Computed values

compound; symmetry; system; functional; result
NaTa₃O₈; #14; -; r²SCAN; r2SCAN electronic dielectric constant 4.54
stannite-type Cu₂ZnGeS₄; -; temperature: 300, bands: hse06, carriers: electrons, doping: 19; phonons at Γ and the response to a field (r2SCAN); "static dielectric constant used in AMSET 10.4; effective polar phonon frequency in energy units 36 meV"